| Formula | Method | Remark | Result |
|---|---|---|---|
| adsorbed Mo monomer on a pseudomorphic Au double layer on Ru(0001) | DFT (PBEsol) | not checked against measurements; the added element's arrangement is assumed | lowest hopping diffusion barrier 0.382 eV |
| individual W atom on the (100) surface of Cu | RPBE | the same calculation in r2SCAN+rVV10 missed its lab check on barriers; functionals disagree on its spin | lowest hopping diffusion barrier 0.662 eV; adatom–substrate atom exchange barrier 0.501 eV |